{"formula": "HCO adsorbed on Ru(0001) precovered with 1.3 dmbd per nm²", "case": "1.59 nm² cell, dmbd: 2,3-dimethylbutadiene", "xc": "rev-vdW-DF2", "remark": "this method missed its lab check on clean surfaces; an adsorbed state may be short-lived; the clean surface's cell may differ in width", "adsorption energy penalty vs. the clean surface (positive = weaker binding) [eV]": 0.02}
{"formula": "gaseous Ru(C2H5)(CH3)(CO)2", "xc": "ωB97X-V", "μ_tot [D]": 2.92}
{"formula": "aluminium nitride (AlN)", "case": "nearest-neighbor Hᵢ–Ca_Al pair, charge +1, spin 1/2, about C1 symmetry, nucleus: Al with 4 N at 1.86 to 1.90 Å, 1.9 Å from the atom with the most spin", "xc": "DFT-HSE06", "remark": "the isotropic part lacks core polarization", "isotropic hyperfine parameter a for ²⁷Al [MHz]": -28.1, "²⁷Al dipolar hyperfine coupling b (A∥ = a_iso + 2b) [MHz]": 0.91}
{"formula": "non-crystalline In-Ga oxide of metal composition In:Ga = 1:2", "case": "O atom (neighbours Ga at 1.82 Å (which has 3 O), Ga at 1.88 Å (4 O), Ga at 2.19 Å (5 O); 2.92 Å from the defect) at an O vacancy (charge +1; the missing O was bonded to 3 Ga; nearest metals Ga at 1.6 Å, Ga at 1.8 Å, Ga at 2.1 Å, In at 3.1 Å and Ga at 3.6 Å)", "xc": "HSE06 on r²SCAN geometries", "remark": "a learned potential made the glass; it may ionize in a larger cell; this form is never the stable one in HSE06", "l = 0 component of the spin population in the atom's PAW augmentation sphere [electrons]": 0.006, "p-projected spin density integrated over the atomic PAW sphere [electrons]": 0.048}
{"formula": "free-standing (111) slab of monoclinic (P21/c) HfO₂ with 6 cation layers", "case": "unpassivated, 49 Å² cell containing 2 Al_Hf and 1 oxygen vacancy, dopants in the first cation layer at the surface", "xc": "r²SCAN on r²SCAN+rVV10 geometries", "remark": "the same calculation in r2SCAN+rVV10 missed its lab check", "Al segregation energy with respect to the middle of the slab (negative values favor segregation) [eV per Al]": -0.965}
{"formula": "indium monophosphide (InP)", "case": "nearest-neighbor Vac_P–Si_In pair, charge 0, Cs symmetry, local vibrational mode: the 2nd highest of 6", "xc": "DFT-r2SCAN", "vibrational frequency in the harmonic approximation [cm⁻¹]": 367, "vibrational wavenumber in the harmonic approximation using a cell with 64 sites and a single k point [cm⁻¹]": 370, "harmonic frequency with the defect's ²⁸Si replaced by ³⁰Si [cm⁻¹]": 362}
{"formula": "Ta(110) with 7.3 F per nm² on its terrace", "case": "etch step *TaOF2 + *F → TaOF3(g) (the Ta is an adatom, and takes F from the terrace), 1.23 nm² cell", "xc": "rev-vdW-DF2//r²SCAN+rVV10", "remark": "not checked against measurements; the saddle may be that of another motion", "Ea,rev (from the adsorbed products) [eV]": 0.09}
{"formula": "non-crystalline In–Ga–Zn oxide with [In]:[Ga]:[Zn] = 10:1:1", "case": "O atom (bonded to 2 In and 1 Ga; 3.59 Å from the defect) at an O vacancy with one H 2.7 Å away (charge -1; as H on metal; the missing O was bonded to 3 In; the metals nearest to the vacant site are Ga at 1.6 Å, In at 2.1 Å, In at 2.1 Å, In at 2.2 Å and In at 3.9 Å)", "xc": "LAK on r²SCAN geometries", "remark": "such values missed their lab check; a learned potential made the glass; it may ionize in a larger cell; metals trap two of the electrons, and in HSE06 such forms are almost never as stable as charge +1", "¹⁷O C_Q [MHz]": 4.08}
{"formula": "gallium monophosphide (GaP)", "case": "Gaᵢ center, net magnetization 1 μB (q = 0), 0 μB (q = -1)", "xc": "DD-r²SCAN", "remark": "one charge is never the lowest (negative U)", "ΔQ in the one-dimensional configuration coordinate diagram (0/-1) [amu^½ Å]": 3.43, "largest atomic displacement between the 0 and -1 charge states [angstrom]": 0.33}
{"formula": "gas-phase protolysis Ru(Me-amd)2(CO)2 + CH3OH → Ru(Me-amd)(CH3O)(CO)2 + HMe-amd", "case": "HMe-amd: N,N'-dimethylacetamidine, Me-amd: N,N'-dimethylacetamidinate", "xc": "transition-state theory with Eckart tunneling on r²SCAN-D4//ωB97X-D3(BJ)", "remark": "the same calculation in ωB97M-V missed its lab check on rates", "base-10 logarithm of the limiting high-pressure rate constant k∞ in cm³ molecule⁻¹ s⁻¹ at 100 °C": -20.8, "base-10 logarithm of the limiting high-pressure rate constant k∞ in cm³ molecule⁻¹ s⁻¹ at 200 °C": -18.1, "base-10 logarithm of the limiting high-pressure rate constant k∞ in cm³ molecule⁻¹ s⁻¹ at 300 °C": -17.2, "base-10 logarithm of the limiting high-pressure rate constant k∞ in cm³ molecule⁻¹ s⁻¹ at 400 °C": -16.8}
{"formula": "SiH₃SiH₂SiH₂* on Co/Si-terminated CoSi(100) with Si* preadsorbed at 13.7 nm⁻²", "case": "A = 1.17 nm²", "xc": "optB88-vdW//rev-vdW-DF2", "remark": "the same calculation in rev-vdW-DF2 missed its lab check on clean surfaces", "E_f (vs. SiH₄(g), H₂(g)) [eV]": -1.03}
{"formula": "gaseous Cu(nacnac)(CNMe)", "case": "name: (N,N'-dimethyl-2,4-pentanediiminato)(methyl isocyanide)copper", "xc": "binary-encounter-Bethe (BEB) theory on G0W0 levels//ωB97X-D3(BJ)", "remark": "not checked against measurements", "maximum total ionisation cross section by electron impact [Å²]": 36.0, "position of the maximum in the electron ionisation cross-section [eV]": 79}